PBEsol ΔSCF on HSE06 geometries gives a Si atom (bonded to 3 O at 1.62 to 1.65 Å; 1.4 Å from the defect's centre; 3.1 Å into the amorphous SiO2 from the interface at the C face (000-1) of 4H-SiC) at an O vacancy (charge 0; 3.8 Å into the amorphous SiO2 from the interface at the C face (000-1) of 4H-SiC) in a stack of SiO2 on the polar planes of SiC (4H polytype) (remark: atoms' shifts narrowly missed their lab check; one small model of the interface; the frozen core made Si's shifts 12% too large in test molecules; includes this model's interface dipole) a Si 2p binding energy shift with respect to the average in the interior of defect-free 4H-SiC of 1.75 eV, a Si 2p initial-state shift with respect to the average binding energy in the interior of the 4H-SiC without the defect of 1.01 eV and a core-hole screening component of the silicon 2p XPS shift from the mean peak position inside the 4H-SiC without the defect of 0.74 eV.

HSE06 (relaxed in HSE06) gives H interstitial in amorphous In-Ga-Zn-O (In:Ga:Zn = 2:1:1) (averaged over sites) (remark: a learned potential made the glass; not checked against measurements; some of its traps are shallow in r2SCAN, and may ionise in a larger cell) a relative energy of OH beside two trapped electrons with respect to the hydride (q = -1) of -0.49 eV.

LAK + Landauer transport predicts that the Σ3 (55-7)/(-1-13)[1-10] asymmetric tilt grain boundary in rock-salt TiN (remark: the same calculation in r2SCAN missed its lab check on pure metals' clean boundaries) has a Sharvin-corrected specific resistance of 1.32 fΩ m², a mean electron reflectance with the (55-7) grain as the incident side of 63.8 %, a mean electron reflectance with the (-1-13) grain as the incident side of 61.7 % and a ballistic Landauer conductance per unit area of 0.4750 ×10¹⁵ S/m².

HSE06 on r²SCAN geometries gives an O atom (neighbours Zn at 1.89 Å (which has 4 O), In at 2.03 Å (4 O), In at 2.06 Å (6 O); 3.86 Å from the defect) at an O vacancy (charge +1; the missing O was bonded to 1 In, 1 Ga and 1 Zn; nearest metals In at 2.1 Å, Ga at 2.2 Å, Zn at 2.4 Å, Zn at 3.2 Å and Ga at 3.2 Å) in amorphous 1:3:6 indium-gallium-zinc oxide (remark: not checked against measurements; a learned potential made the glass; it may ionize in a larger cell; this form is never the stable one in HSE06) a ¹⁷O isotropic hyperfine coupling constant of -37.7 MHz, a ¹⁷O hyperfine tensor eigenvalue closest to zero of -29.5 MHz, a ¹⁷O hyperfine coupling A_yy (intermediate-magnitude principal value) of -29.8 MHz and a largest-magnitude principal value of the ¹⁷O hyperfine tensor of -53.8 MHz.

a collision-limit estimate on r²SCAN-D4//PBE0-D3(BJ) gives the gas-phase reaction ZnH(SH) → ZnH + SH (remark: not checked against measurements) a log10 of an upper bound on the high-pressure rate constant in s⁻¹ at 200 °C of -22.4, a log10 of an upper bound on the high-pressure rate constant in s⁻¹ at 300 °C of -15.6 and a log10 of an upper bound on the high-pressure rate constant in s⁻¹ at 400 °C of -10.9.

r²SCAN+rVV10 predicts that bis(N,N'-diisopropylacetamidinato)magnesium adsorbed on α-cristobalite SiO2(101) with 4.9 single silanols per nm² (coverage 0.61 per nm², reacted: MgC16H36N4 (with H2 from the surface, on O), 2 Mg-N bonds opened) (remark: this method missed its lab check; other products may be lower) has an energy change on reactive adsorption of the gas-phase molecule (negative if exothermic) of -3.60 eV.

transition-state theory on RPBE//r²SCAN+rVV10 predicts that the reaction H* + H* → H2(g) (recombinative desorption) at the two atoms of one dimer (Ge-H and Ge-H) on otherwise clean Ge(001)-2×1, strained by −3.0% in its plane (2.41 nm² cell) (remark: r2SCAN+rVV10 missed its lab check on barriers; a higher saddle may lie on the way; other bonds change too; the surface rearranged as it relaxed) has a log₁₀ of the first-order rate constant for barrier crossing at 300 °C, in s⁻¹ of -0.9, a log₁₀ of the first-order rate constant for barrier crossing at 400 °C, in s⁻¹ of 1.3 and a log₁₀ of the first-order rate constant for barrier crossing at 500 °C, in s⁻¹ of 2.9.

HSE06 on r²SCAN geometries gives a Ga atom (bonded to 4 O; 3.37 Å from the defect) at an O vacancy (charge 0; the missing O was bonded to 3 Ga; nearest metals Ga at 1.5 Å, Ga at 1.7 Å, Ga at 2.6 Å, Ga at 3.4 Å and Zn at 3.4 Å) in amorphous In-Ga-Zn oxide (In:Ga:Zn = 1:2:1) (remark: such values missed their lab check; a learned potential made the glass) a ⁷¹Ga quadrupolar coupling constant C_Q of -19.3 MHz.

r²SCAN+rVV10 gives initially pristine wurtzite-phase ZnO (10-10) after 1 O → 2 Cl exchange at 1.5 O per nm² (1.34 nm² surface cell) (remark: from a provisional projection) an ICOHP_avg,before of retained Zn–O back bonds for surface Zn that ends up bonded to 1 added Cl of -2.19 eV and a bond-averaged ICOHP for intact back bonds from surface Zn with 1 added Cl to neighboring O, after modification of -2.01 eV.

r²SCAN+rVV10 gives a neutral Si atom on Ga's site in clean (2×2)-reconstructed GaN(000-1) with gallium adatoms (1.05 nm² surface cell) (remark: the polar slab has an unscreened field; the reference has a trapped carrier, so it depends on that one's depth) a mean length of the Si atom's bonds to the host (in an adatom's place) of 2.20 Å, a bond length averaged over all bonds from a second-atomic-layer Si atom to the host lattice of 1.76 Å, a mean length of the Si atom's bonds to the host (in the fourth atomic layer) of 1.77 Å and a mean distance from silicon in the sixth atomic layer to its bonded host neighbours of 1.77 Å.

ωB97M-V//ωB97X-D3(BJ) gives gaseous SiOI2 (name: diiodooxosilicon) a contribution of oxygen 2p atomic orbitals to the molecular orbital that loses an electron on vertical ionization of 63 %, a contribution of iodine 5p atomic orbitals to the molecular orbital that loses an electron on vertical ionization of 35 % and a hole-orbital RMS radius (vertical ionisation) of 2.1 Å.

r²SCAN+rVV10 predicts that Pt(MeCp)Me3 adsorbed on bare C54-TiSi2(001) (coverage 0.64 per nm², reacted: split into PtC3H9 (on Si and Ti) and C6H7 (on Ti), 5 Pt-C bonds opened) (remark: not checked against measurements; the thin slab distorts; the surface is metastable, as it has a lower form; other products may be lower) has an energy change on reactive adsorption of the gas-phase molecule (negative if exothermic) of -5.06 eV.

r²SCAN+rVV10//rev-vdW-DF2 predicts that the H-transfer step from adsorbed Ir(CH2CHCH2)(CO)3 to the Ir(211) surface, Ir(CH2CHCH2)(CO)3* → Ir(CH2CCH2)(CO)3* + H* (remark: this method puts whole depositions too far uphill) has a reaction energy E_rxn, non-interacting separate adsorbates of -1.20 eV.

DFT-r2SCAN predicts that a substitutional Ir impurity at the Hf site (Ir(Hf)) in monoclinic hafnium oxide (P21/c, #14) (N↑ − N↓ equivalent to 0 μB at q = -1 and 1 μB at q = -2) (remark: a lower electronic state was found; one charge is never the lowest (negative U); the carrier changes its orbital on the way; one vibration describes it poorly; from an extrapolated curve; such barriers missed their lab check, and real ones can be far lower) has a classical electron-capture energy barrier from the crossing of the configuration-coordinate curves, initial charge -1 of 0.49 eV and an electron capture barrier from Marcus theory (initial charge state -1) of 0.30 eV.

HSE06 on r²SCAN+rVV10 geometries predicts that (Y_Hf, V_O) defect pair at the 180° domain wall parallel to (010) in the polar orthorhombic Pca2₁ phase of HfO2 (tetragonal distortion in phase across the boundary, polar layers not offset, net charge +1, pair at nonpolar parent coordinates (0, 0, 0) and (-0.25, -0.25, 0.25), O site of coordination number 3, 53 Å² of boundary per pair) (remark: not checked against measurements; the wall slides freely from some places; uncorrected for its images' field, which can attract the wall) has an E_bind (defect–wall, positive when attractive) of 1.126 eV.

ωB97M-V//ωB97X-D3(BJ) gives the gas-phase dissociation SiF2(NEt2)⁻ → SiF2⁻ + NEt2 (remark: not checked against measurements) a fragmentation energy at 0 K of 3.52 eV.